First-principles data

Calculations on Tl3MnCl5 (I4/mcm, tetragonal) with r²SCAN+U+rVV10 yield a ΔE to next VB (same spin) of 0.00 eV. With r²SCAN+U, we obtain for K2Cu3Ge5O14 (P-1, triclinic) a mean Bader basin volume V_Bader of K of 20.7 Å³, a mean Bader basin volume V_Bader of Cu of 10.3 Å³, a mean Bader basin volume V_Bader of Ge of 7.6 Å³ and a mean Bader basin volume V_Bader of O of 15.1 Å³. Calculations on Pd2Ag8Au (C2/m, monoclinic) with DFT-r2SCAN yield a L* value of 84, a CIELAB red-green coordinate a* of 2, a colour coordinate b* of 8 and a C* (CIELAB color) of 8. Calculations on HfFePd6 (P4/mmm, tetragonal) with DFT-r2SCAN yield a density of states at the Fermi energy including spin-orbit interaction of 0.32 per eV per atom.